formula, space group, case, theory, remark, total magnetization of the cell [μB], largest local spin magnetic moment μ_spin [μB]
BaBe2ZnB2O6F2, P-3, "neutral F monovacancy (V(F)), cell size N_atoms = 42", r2SCAN+rVV10, -, 1, 0.047
BeCu2Cl4, I-42m, "neutral Be monovacancy (V(Be)), cell size N_atoms = 35", OFR2, -, 2, 0.173
tetragonal barium molybdate, -, "Lu at the Mo position (Lu(Mo)), 1/4 substitution", r²SCAN, -, 3, 0.738
Zn2Cr3GaSe8, R-3m, "neutral Se monovacancy (V(Se)) (next to 3 Cr and 1 Zn), cell size N_atoms = 28", GGA-PBEsol, "not the ground state; doubtful: the moment doesn't fit the electron count, so bands are partly filled on this k-mesh", 18.67, 3.055